Compound  Symmetry  Method  Remark  Formation energy referenced to the I4̄2d phases of BaTiN₂ and SrTiN₂ [meV atom⁻¹]
BaSrTi₂N₄  I4̄, #82  HISS  doubtful: it includes the strain energy of another functional's geometry  14.69